Calculated properties

## Ru(c-C(CHCH3)CHCHCHCHCH)(CH2CHCHCH2)* → Ru(CH2CHCHCH2)* + c-C(CHCH3)CHCHCHCHCH* on Ru(0001)
RPBE//rev-vdW-DF2 results
remark: the saddle has no imaginary mode on a rigid slab; the barrier may be too low, as DFT didn't follow the whole path
activation barrier from the adsorbed reactant: 0.35 eV

## cyclo[CCCHCHCH]_ad → CCHCHCHC_ad on the (211) surface of Rh
harmonic transition-state theory on rev-vdW-DF2 results
remark: this method missed its lab check on barriers
log10 of the forward rate constant in s⁻¹ (200 °C): 9.0
log10 of the forward rate constant in s⁻¹ (300 °C): 9.8
log10 of the forward rate constant in s⁻¹ (400 °C): 10.3
log10 of the backward rate constant in s⁻¹ (300 °C): 0.9

## a-SiO2 (4.1 OH/nm²), reaction [CH3O3S]* + HfCp(NMe2)3 → NMe2* + [CH3O3S]Hf(C5H5)(NMe2)2 (HfCp(NMe2)3 = (cyclopentadienyl)tris(dimethylamido)hafnium) at a full inhibitor layer of methanesulfonic acid (bound by MeSO3H + OH* → CH3SO3* + H2O; 3.4 per nm²), supercell area 1.45 nm², p_gas = 10 Pa
transition-state theory on r²SCAN+rVV10 results
remark: not checked against measurements; an unconfirmed saddle; one patch of a glass that a learned potential made; the slab has a lower form; with estimated vibrations
Arrhenius activation energy of the reaction from the adsorbed state (250 °C): 1.35 eV
log10 of the prefactor of the reaction from the adsorbed state in s⁻¹ (250 °C): 10.2
log10 of the rate constant of the reaction from the adsorbed state in s⁻¹ (250 °C): -2.8
log10 of the reverse rate constant in s⁻¹ (250 °C): -6.1
log10 of the reaction probability per collision (250 °C): -15.9

## ZrNi2Al5 [I4/mmm]
r2SCAN meta-GGA results
remark: not checked against measurements
squared Drude plasma energy (along a): 22.3 eV²
squared Drude plasma energy (along c): 8.11 eV²

## amorphous Si3N4 (NH2: 4.3 nm⁻², NH: 4.3 nm⁻²), surface Si atom (bonded to 5 N; 3.0 Å below the adsorbate-free surface's top heavy atom) beside reacted benzaldehyde (inserted into a surface Si-N bond), surface coverage 0.86 nm⁻²
r²SCAN+rVV10 results
remark: one small patch, and a learned potential made the glass; the surface is metastable, as it has a lower form; other products may be lower
shortest bond length Si-N: 1.75 Å
longest bond length Si-N: 2.13 Å

## initially unpassivated silver (100) surface with bromine adsorbed to an areal density of 9.0 atoms/nm², reaction Br(g) → Br(surface), simulation cell with a 1.33 nm² cross-section parallel to the surface
RPBE//r²SCAN+rVV10 results
remark: r2SCAN+rVV10 missed its lab check; a rebuilt layer, which a real surface needn't reach
mean reaction energy (from zero up to this coverage): -2.03 eV

## amorphous Ga-Zn oxide (Ga:Zn = 1:1), Ga atom (neighbours O at 1.84, 1.85, 1.86 and 1.95 Å; nearest metal Zn at 2.76 Å; 4.65 Å from the defect) at an O vacancy (charge +1; the missing O was bonded to 1 Ga and 2 Zn; nearest metals Zn at 1.6 Å, Zn at 2.0 Å, Ga at 2.8 Å, Ga at 3.2 Å and Ga at 3.4 Å)
HSE06 on r²SCAN geometries results
remark: a learned potential made the glass; this form is never the stable one in HSE06
net s spin on the atom (in its PAW sphere): 0.002 electrons
net p spin on the atom (in its PAW sphere): 0.001 electrons
net d spin on the atom (in its PAW sphere): 0.000 electrons

## the gas-phase dissociative electron attachment e⁻ + TaCl2(OH) → TaCl2 + OH⁻
B2GP-PLYP-D3(BJ)//ωB97X-D3(BJ) results
remark: not checked against measurements; a ground state's spin is unsure
thermochemical threshold energy at 0 K: 3.74 eV

## tetragonal BaTiO3, W-for-Ti substitution, using elemental reference phases for the atomic chemical potentials
rev-vdW-DF2 with HSE06 band edges results
remark: the perfect host is probably unstable at 0 K; not checked against measurements
formation energy with Fermi level in mid gap: 0.97 eV
most stable charge with Fermi level in mid gap: 2 e

## atomic B adsorbate/Pt(111) system
rev-vdW-DF2 results
net Bader charge on the adsorbate: 0.73 e
work function change on adsorption (one adsorbate per 1.29 nm²): -0.04 eV
highest harmonic wavenumber of the adsorbate: 538 cm-1

## amorphous In-Ga-Zn oxide (In:Ga:Zn = 2:1:3), O atom (bonded to 2 In and 2 Zn; 3.00 Å from the defect) at an O vacancy (charge +2; the missing O was bonded to 1 In, 1 Ga and 2 Zn; nearest metals Zn at 2.1 Å, Zn at 2.1 Å, In at 2.4 Å, Ga at 2.6 Å and In at 3.0 Å)
HSE06 on r²SCAN geometries results
remark: such values missed their lab check; a learned potential made the glass
quadrupole coupling C_Q of ¹⁷O: 2.95 MHz

## gaseous PCl5
PBE0-D3(BJ) results
shortest P-Cl distance (centre to ligand): 2.022 Å
longest P-Cl distance (centre to ligand): 2.125 Å
intrinsic atomic orbital charge on the central P: 1.23 e
Bader charge on the central P: 2.55 e

## a-Al2O3 (7.2 OH/nm²), reaction OH* + CF3C2H4SH → C3H4F3S* + H2O, supercell area 1.11 nm², p_gas = 10 Pa
transition-state theory on r²SCAN+rVV10 results
remark: this method missed its lab check on sticking probabilities; a lower path may exist; one patch of a glass that a learned potential made; the slab has a lower form
log10 of the net rate per site in s⁻¹, ignoring competing reactions (150 °C): -2.0
log10 of the net rate per site in s⁻¹, ignoring competing reactions (250 °C): -2.0
log10 of the net rate per site in s⁻¹, ignoring competing reactions (350 °C): -2.0
log10 of the net rate per site in s⁻¹, ignoring competing reactions (450 °C): -1.9

## wz-AlN:Zn,Ti with 8.33% Zn and 8.33% Ti as percentages of all cation sites, (0001) film, -3% biaxial strain, one Al40Zn4Ti4N48 SQS
r²SCAN+rVV10 results
effective coordination number of Al: 4.0
mean bond length of Al: 1.862 Å
effective coordination number of Zn: 4.0
mean bond length of Zn: 1.992 Å
effective coordination number of Ti: 4.0
mean bond length of Ti: 1.899 Å

## gaseous SiMe3I, name: iodotrimethylsilane
binary-encounter-Bethe (BEB) theory on Hartree-Fock orbitals with an ωB97M-V threshold results
remark: not checked against measurements
peak total electron-impact ionization cross section: 17.3 Å²
electron energy at the peak of the ionization cross section: 64 eV

## arsenic atom replacing selenium in a free-standing 1T-ZrSe2 monolayer
r²SCAN+rVV10 with spin–orbit coupling results
remark: depends on the cell's size; such values missed their lab check
transition level above valence band (+2/+1): -0.45 eV
transition level below conduction band (+2/+1): 1.13 eV
transition level relative to the vacuum level (+2/+1): -6.28 eV